{"compound": "a-Al2O3/a-In3GaZn2O8 stack", "system": "O vacancy with added F (charge +1; 5.1 Å into the amorphous Al2O3 from the interface; nearest its centre are F at 0.0 Å, Al at 1.8 Å and Al at 2.0 Å) in a stack", "method": "PBEsol on HSE06 geometries", "remark": "atoms' shifts narrowly missed their lab check; one small model of the interface", "initial-state O 1s BE shift due to the defect for the atom with the lower of 2 distinct values 3.2 Å from its center [eV]": 0.31, "defect-induced initial-state O 1s binding-energy shift for one atom 3.2 Å from the defect center (higher-valued of 2 site types at that distance) [eV]": 0.40, "initial-state Al 2p BE shift due to the defect for the atom with the lower of 2 distinct values 3.5 Å from its center [eV]": 0.22, "defect-induced initial-state Al 2p binding-energy shift for one atom 3.5 Å from the defect center (higher-valued of 2 site types at that distance) [eV]": 0.38}
{"compound": "a-Al2O3/a-InGaZnO4 stack", "system": "O vacancy with added N (charge 0; spin moment 1 μB; 1.4 Å into the amorphous Al2O3 from the interface; nearest its centre are N at 0.0 Å, Al at 1.8 Å and Al at 1.9 Å) in a stack", "method": "PBEsol on HSE06 geometries", "remark": "atoms' shifts narrowly missed their lab check; one small model of the interface", "average initial-state O 1s BE shift due to the defect for the 2 atoms in the higher-valued of 2 groups 2.9 Å from its center [eV]": 0.03, "initial-state O 1s BE shift due to the defect for the atom with the lower of 2 distinct values 3.0 Å from its center [eV]": -0.08, "defect-induced initial-state O 1s binding-energy shift for one atom 3.0 Å from the defect center (higher-valued of 2 site types at that distance) [eV]": 0.00, "defect-induced Al 2p core-level binding-energy shift without final-state effects, for an individual atom 3.2 Å from the defect centre [eV]": -0.04, "defect-induced O 1s core-level binding-energy shift without final-state effects, for an individual atom 3.3 Å from the defect centre [eV]": 0.13, "defect-induced O 1s core-level binding-energy shift without final-state effects, for an individual atom 3.5 Å from the defect centre [eV]": 0.01}
{"compound": "a-Al2O3/a-SiO2 stack", "system": "interstitial H (charge +1; 0.1 Å into the amorphous Al2O3 from the interface; nearest its centre are H at 0.0 Å, O at 1.0 Å and O at 1.5 Å) in a stack", "method": "PBEsol on HSE06 geometries", "remark": "atoms' shifts narrowly missed their lab check; one small model of the interface; includes a wider rearrangement of the stack", "defect-induced O 1s core-level binding-energy shift without final-state effects, for an individual atom 2.6 Å from the defect centre [eV]": 0.33, "initial-state O 1s BE shift due to the defect for the atom with the lower of 2 distinct values 2.8 Å from its center [eV]": -0.18, "defect-induced initial-state O 1s binding-energy shift for one atom 2.8 Å from the defect center (higher-valued of 2 site types at that distance) [eV]": 0.12, "defect-induced Al 2p core-level binding-energy shift without final-state effects, for an individual atom 2.9 Å from the defect centre [eV]": 0.62, "defect-induced O 1s core-level binding-energy shift without final-state effects, for an individual atom 2.9 Å from the defect centre [eV]": 0.09, "defect-induced O 1s core-level binding-energy shift without final-state effects, for an individual atom 3.1 Å from the defect centre [eV]": 0.73}
{"compound": "nitrided SiO2 on the polar faces of 4H-SiC", "system": "O vacancy (charge 0; 4.3 Å into the amorphous SiO2 from the interface at the C face (000-1) of 4H-SiC; nearest its centre are Si at 1.3 Å, Si at 1.4 Å and O at 2.3 Å) in a stack", "method": "PBEsol on HSE06 geometries", "remark": "atoms' shifts narrowly missed their lab check; one small model of the interface", "average initial-state O 1s BE shift due to the defect for 2 atoms 2.6 Å from its center [eV]": -0.03, "defect-induced O 1s core-level binding-energy shift without final-state effects, for an individual atom 2.9 Å from the defect centre [eV]": 0.13, "defect-induced Si 2p core-level binding-energy shift without final-state effects, for an individual atom 3.3 Å from the defect centre [eV]": 0.13, "defect-induced O 1s core-level binding-energy shift without final-state effects, for an individual atom 3.4 Å from the defect centre [eV]": 0.00, "defect-induced O 1s core-level binding-energy shift without final-state effects, for an individual atom 3.5 Å from the defect centre [eV]": -0.07, "defect-induced O 1s core-level binding-energy shift without final-state effects, for an individual atom 3.6 Å from the defect centre [eV]": 0.04}